Computed values

With ωB97X-D3(BJ), we obtain for gaseous PH2(hmds) (name: (bis(trimethylsilyl)amino)phosphine) a net atomic charge of phosphorus in the Hirshfeld scheme of 0.13 e, a Hirshfeld charge q per single-atom H ligand on the central P of -0.01 e and a ligand charge (Hirshfeld), bis(trimethylsilyl)amide of -0.10 e.